First-principles data

Calculations on delafossite CuScO2 in R-3m with r2SCAN yield an electron mass (in the ab plane) of 0.71 m_e and an electron mass (along c) of 0.84 m_e.
With r²SCAN+rVV10, we obtain for Mg2MnTe3 in Cc an electron mass (at 18° from c) of 1.1 m_e, an electron mass (along b) of 1.5 m_e and an electron mass (at 18° from the normal to the bc plane) of 1.7 m_e.
With r²SCAN+U+rVV10, we obtain for RbPbVCl6 in P312 an electron mass (in the ab plane) of 13 m_e and an electron mass (along c) of 7.2 m_e.
With r²SCAN+rVV10, we obtain for CaSn3S4 in Pm an electron mass (along b) of 0.18 m_e, an electron mass (at 2° from the normal to the bc plane) of 0.22 m_e and an electron mass (at 2° from c) of 0.35 m_e.
With r2SCAN, we obtain for monoclinic YLa₃N₄ in P2/c, No. 13 an electron mass (along b) of 0.41 m_e and an electron mass (across that direction) of 0.34 m_e.
With r2SCAN, we obtain for monoclinic Na₂K₄Si₆O₁₅ in C2/c, No. 15 an electron mass (along b) of 0.50 m_e, an electron mass (at 9° from the normal to the bc plane) of 0.52 m_e and an electron mass (at 9° from c) of 0.54 m_e.
Calculations on triclinic Ag₂BaSiTeSe₃ in P1, No. 1 with r²SCAN+rVV10 yield an electron mass (at 8° from [110]) of 0.37 m_e, an electron mass (at 19° from the normal to the ab plane) of 0.47 m_e and an electron mass (at 15° from [1−1−1]) of 0.52 m_e.
Calculations on LiMnInBr4 in P21/m with r²SCAN+U+rVV10 yield an electron mass (at 3° from the normal to the ab plane) of 0.94 m_e, an electron mass (along b) of 1.5 m_e and an electron mass (at 3° from a) of 4.5 m_e.
With r²SCAN+U+rVV10, we obtain for monoclinic CrMnCl₆ in C2, No. 5 an electron mass (at 11° from the normal to the ab plane) of 9.3 m_e and an electron mass (along b) of 9.6 m_e.
With r2SCAN, we obtain for orthorhombic sodium disilicate in Pbcn, No. 60 an electron mass (along a) of 0.51 m_e, an electron mass (along c) of 0.51 m_e and an electron mass (along b) of 0.52 m_e.
With r²SCAN+rVV10, we obtain for Ca2LaCuSe4 in Cmcm an electron mass (along a) of 0.41 m_e, an electron mass (along b) of 0.52 m_e and an electron mass (along c) of 0.61 m_e.
Calculations on β-GaSe in P63/mmc with r²SCAN+rVV10 yield an electron mass (in the ab plane) of 0.29 m_e and an electron mass (along c) of 0.45 m_e. In the lab, it shows an electron mass of 0.5 m_e (hexagonal, in the basal plane) and an electron mass of 1.6 m_e (hexagonal, along c).